{"formula": "bixbyite indium oxide", "sg": "Ia-3, No. 206", "case": "hafnium-zinc pair (Hf_In–Zn_In), charge +1, spin 1/2, on the In site with 6 O at a mean 2.19 Å and the In site with 6 O at a mean 2.19 Å, about C1 symmetry, nucleus: In with 6 O at 2.12 to 2.26 Å, 2.26 Å from the atom with the most spin", "xc": "PBEsol on HSE06 geometries", "remark": "a lower, rearranged state exists", "quadrupolar coupling constant CQ of ¹¹⁵In [MHz]": 147, "Voronoi atomic spin population ρ [electrons]": -0.002}